Task: estimate the r²SCAN result for GaSnO₂ in R3̄m, rhombohedral.
Answer: Allen-Dynes logarithmic average frequency ωln calculated with the r2SCAN functional 15.9 meV, intrinsic London penetration depth calculated with r²SCAN 34 nm, ξ_clean (r²SCAN) 12844 nm and λep⟨(ħω)²⟩ with the r²SCAN functional 225 meV²